Simulation summary

ZnAlNO [Pca21] by PBEsol -> G_VRH 75.67 GPa, E_VRH 197.7 GPa, Poisson's ratio ν_H in the Hill approximation 0.306, polycrystalline longitudinal sound velocity 7.663 km/s, transverse wave speed c_T in a polycrystalline solid 4.051 km/s
tetragonal PtPd2Cd [P4/mmm] by PET-OMAD-S (machine-learned potential) -> G_VRH 48.86 GPa, E_VRH 134.0 GPa, elastic stiffness constant C11 205.7 GPa, elastic stiffness constant C12 151.3 GPa, elastic stiffness constant C13 160.9 GPa, elastic stiffness constant C33 206.7 GPa
rhombohedral VB3 [R-3m] by PET-OMAD-S (machine-learned potential) -> G_VRH 192.8 GPa, E_VRH 452.2 GPa, elastic stiffness constant C11 568.4 GPa, elastic stiffness constant C12 85.32 GPa, elastic stiffness constant C13 137.8 GPa, elastic stiffness constant C33 289.8 GPa
HfV2AlIn3 [Fmm2] by PET-OMat-S (machine-learned potential) -> G_VRH 50.80 GPa, E_VRH 130.5 GPa, largest normal-mode wavenumber at the simulation cell's Brillouin-zone center 307.0 cm^-1, ΔE_mix vs. I4/mmm HfV2In4 and I4/mmm HfV2Al4 23.77 meV per atom, Poisson's ratio ν_H in the Hill approximation 0.284, polycrystalline longitudinal sound velocity 4.527 km/s